compound	system	functional	remark	ΔETS (vs. separated reactants) [eV]	Ea from the adsorbed state [eV]
a-HfO2 (F coverage: 6.7 nm⁻²)	reaction [C4H9S]* + Ru(tmm)(CO)3 → [C4H9S]Ru(tmm)(CO)2* + CO (Ru(tmm)(CO)3 = tricarbonyl(trimethylenemethane)ruthenium) at a full inhibitor layer of butanethiol (bound by BuSH + F* → C4H9S* + HF; 4.2 per nm²), in-plane cell area 1.19 nm²	r2SCAN+rVV10	not checked against measurements; an unconfirmed saddle; one patch of a glass that a learned potential made; the slab has a lower form	1.63	2.32